Simulation summary

* Cl at the coincidence interface of Cu(111) with Ta-terminated rock-salt TaN(111), one solute atom per 0.72 nm², matched at 13:9 surface cells, rotated by 13.9°, TaN strained by -2.3% and -2.3%: r2SCAN meta-GGA (remark: not checked against measurements; an idealized interface, with no sites tried inside the TaN; the partner has distorted; the conductor would break within itself first) E_seg^FS, solute from a bulk substitutional site in Cu to the TaN fracture surface (negative = binding) -5.52 eV
* NiSi(010) surface step PH2(ad) → PH(ad) + H(ad) (Ni/Si-terminated, cell edges b < a < c): harmonic transition-state theory on r2SCAN+rVV10//rev-vdW-DF2 (remark: the same calculation in rev-vdW-DF2 missed its lab check on barriers) log10(k_f/s⁻¹) at 200 °C 12.8, log10(k_f/s⁻¹) at 300 °C 12.8, log10(k_f/s⁻¹) at 400 °C 12.8, base-10 logarithm of the per-site reverse rate constant in s⁻¹ at 300 °C and unit coverages 5.5